Computed values

Within ωB97M-V//ωB97X-D3(BJ), gaseous SiMe2(OSiMe3) (name: dimethyl(trimethylsiloxo)silicon) (remark: not checked against measurements) is found to have a vertical ionization energy of 6.94 eV, an adiabatic ionization energy of 5.61 eV, a vertical electron affinity of 0.35 eV, an adiabatic electron affinity of 1.14 eV and an anion vertical detachment energy of 1.78 eV.

A Zn atom (bonded to 4 O; 3.36 Å from the defect) at an O vacancy holding one H (charge +1; as H on metal; the missing O was bonded to 1 In and 3 Zn; nearest metals Zn at 1.9 Å, In at 1.9 Å, Zn at 2.0 Å, Zn at 3.1 Å and Zn at 3.2 Å) in low-density amorphous InGaZnO4 (4.75 g/cm³) was studied in HSE06 on r2SCAN geometries (remark: such values missed their lab check; a learned potential made the glass), where its quadrupole coupling C_Q of ⁶⁷Zn equals -23.6 MHz.

Within r2SCAN+rVV10, a single Mo adatom at a close-packed step, with Ti in every second site of its edge, of Mo(110) (remark: this method missed its lab check on barriers; the adatom is metastable, as it's lower once it enters or rearranges the surface; the slab's magnetism may be an artefact; the added element's arrangement is assumed) is found to have a hopping barrier along the step's foot of 0.731 eV.

Within detailed balance with unit sticking on RPBE//rev-vdW-DF2, CH3I adsorbed on Al3Sc(111) exposing both Al and Sc atoms (remark: the same calculation in rev-vdW-DF2 missed its lab check on binding energies) is found to have a log10 of the desorption rate constant in s⁻¹ (200 °C) of 13.2, a log10 of the desorption rate constant in s⁻¹ (300 °C) of 13.4 and a log10 of the desorption rate constant in s⁻¹ (400 °C) of 13.6.

The etch step (*Si)(*SiF)2SiF + HF(g) → (*Si)(*SiF)SiF2 + *SiHF (HF breaking the Si-Si chain bond) on F-covered Si(110) with one adatom bound to each topmost Si (1.25 nm² surface cell) was studied in rev-vdW-DF2//r2SCAN+rVV10 (remark: r2SCAN+rVV10 missed its lab check on barriers), where its activation barrier (from the adsorbed state) equals 1.83 eV, its transition-state energy (relative to the separated reactants) equals 1.62 eV, its reverse barrier equals 1.80 eV and its overall barrier (largest rise from any state to a later one) equals 1.83 eV.

the unimolecular gas-phase decomposition of P(SH)2 to P(SH) + SH was studied in r2SCAN-D4//ωB97X-D3(BJ) (remark: not checked against measurements; a ground state's spin is unsure), where its bond dissociation energy at 0 K equals 2.75 eV.

Within PBEsol ΔSCF on r2SCAN+rVV10 geometries, a Ti atom (in C4H12N2Ti; bonded to 2 N, and to 3 O of the surface) of the adsorbed product of the step O-H* + O-Ti(NMe2)3* → (O)2Ti(NMe2)2* + HNMe2 (earlier: Ti(NMe2)4 binds at O-H and loses NMe2 as HNMe2) on TiO2(001) (anatase, hydroxylated, terminal OH at 4.7 nm⁻²) (adsorbed at a surface density of 0.78 × 10¹⁴ per cm²) (remark: its lab check passed, but had no case like this; the real surface's full reconstruction is left out; its calibration, in a metal, may not carry over; the product may have lower forms; less sure for a transition metal in a compound) is found to have a core-level Ti 2p3/2 binding energy (from the vacuum level of the adsorbate-free surface, calibrated to one measured line) of 461.99 eV.

Within HSE06 (relaxed in HSE06), an O vacancy holding two H in amorphous In-Ga-Zn oxide (In:Ga:Zn = 10:1:1) (remark: a learned potential made the glass; not checked against measurements; the RPA puts such levels lower in energy) is found to have a standard deviation over sites of the transition level (+2/0) of 0.18 eV and a standard deviation over sites of the transition level (+2/0, after any downhill hop at each charge) of 0.26 eV.

Within a collision-limit estimate on ωB97M(2)//PBE0-D3(BJ), the gas-phase reaction InMe2(iPr-amd) → InMe2 + iPr-amd (iPr-amd: N,N'-diisopropylacetamidinato) (remark: not checked against measurements) is found to have a log10 of an upper bound on the high-pressure rate constant in s⁻¹ (200 °C) of -20.9, a log10 of an upper bound on the high-pressure rate constant in s⁻¹ (300 °C) of -13.6 and a log10 of an upper bound on the high-pressure rate constant in s⁻¹ (400 °C) of -8.5.

Within r2SCAN+rVV10, the band of the Si-O stretch of OH bonded to Si (mixed with the motion of the slab's own bonds; the higher in wavenumber of 2 such; one mode per cell) at the reacting site before the step O-H* + SiPh(OMe)3 → O-SiPh(OMe)2* + MeOH on a-SiO2 with 4.1 surface OH sites per nm² (cell area 1.5 nm²) (remark: not checked against measurements; one small patch, and a learned potential made the glass) is found to have an infrared intensity (per cell, field normal to the surface) of 59 km/mol.

The band of the bend of OH bonded to two Al (the 3rd highest in wavenumber of 4 such; 2 modes per cell) at the reacting site after the step O-H* + Hf(MeCp)2Me(OMe) → O-Hf(MeCp)2(OMe)* + CH4 on surface-hydroxylated α-Al2O3(0001) with bridge-bonded OH at an areal density of 15.3 nm⁻² (cell area 1.4 nm²) was studied in r2SCAN+rVV10 (remark: such values missed their lab check in r2SCAN+rVV10; the product may have lower forms; less sure, as it couples to atoms that were held), where its harmonic wavenumber of the band's lowest mode equals 678 cm-1 and its harmonic wavenumber of the band's highest mode equals 690 cm-1.

Within HSE06 hybrid DFT, alpha-Ta3Ge (crystal structure from r2SCAN) is found to have a ballistic conductance per area (across the (001) plane) of 0.168 ×10¹⁵ S/m², a ballistic conductance per area (across the (100) plane) of 0.208 ×10¹⁵ S/m², a ballistic conductance per area (across the (110) plane) of 0.208 ×10¹⁵ S/m², a ballistic conductance per area (across the (101) plane) of 0.178 ×10¹⁵ S/m² and a ballistic conductance per area (across the (111) plane) of 0.185 ×10¹⁵ S/m².

Within optB88-vdW//rev-vdW-DF2, the elementary step CH3CH* → CH2CH* + H* at the Al/Ir-terminated (110) surface of IrAl (remark: the same calculation in rev-vdW-DF2 missed its lab check) is found to have an activation barrier from the adsorbed reactant of 0.65 eV.

gaseous Ru(dmp)2 (dmp: 3-dimethylaminopropyl) was studied in ωB97M-V//PBE0-D3(BJ), where its ground-state spin multiplicity equals 1.

Acetone adsorbed on Cu (111), bare (0.88 nm² supercell) was studied in RPBE//r2SCAN+rVV10 (remark: not checked against measurements), where its molecular adsorption energy (negative if bound) equals 0.32 eV.

Within r2SCAN+rVV10, Sb-doped polar orthorhombic Hf0.5Zr0.5O2 (Pca2₁) with Sb on 6.25% of cation sites and charge-compensating vacancies on 1.56% of O sites (zero stress, single Hf15Zr15Sb2O63 SQS, homogeneous polarization switching via the tetragonal phase) (remark: the tetragonal structure is distorted) is found to have a mean travel of the anions relative to the cations of 0.503 Å and an effective charge of an anion over its travel of -1.95 e.